Calculated properties

Compound; Symmetry; Case; Method; Remark; Result
tetragonal ZnGaAlS4; I-4, No. 82; +2.4% biaxial strain parallel to (001); PBEsol+D3(BJ); -; electron effective mass m* 0.24 m0
monoclinic Rb2AsGeH; P2_1/m, No. 11; -; PBEsol+D3(BJ); -; calculated E_g 0.16 eV
rhombohedral MgBe4SSe4; R3m, No. 160; +3% biaxial strain parallel to (10-10); GGA-PBEsol; -; calculated E_g 1.61 eV
cubic Cr2Ir; Fd-3m, No. 227; +1% biaxial strain parallel to (001); HSE; -; "average DOS within approximately ±0.2 eV of the Fermi level 0.478 states/eV per atom; ΔE vs. the undeformed cell 3.670 meV atom⁻¹; average in-plane stress (σ_xx + σ_yy)/2 (tensile > 0) 4.923 GPa"
triclinic C10H12P2O8S2; P-1, No. 2; -; r²SCAN; doubtful: it includes the strain energy of another functional's geometry; enthalpy of formation -0.35 eV per atom
VTa2Si2; P4/mbm; -; MACE-MPA-0 (machine-learned potential); -; lowest zone-centre optic mode frequency (negative when imaginary) 75.19 cm^-1
Ta2Nb2C5; Cm; -2.4% biaxial strain in the (001) plane; r²SCAN; -; mean atomic volume 11.7 A^3/atom
hexagonal NiAuPd3Ag; P-6m2, No. 187; -; PBEsol+DMFT; -; "long-time d-shell moment in the paramagnet (maximum over sites) 0.915 μB; max. instantaneous d moment 1.039 μB"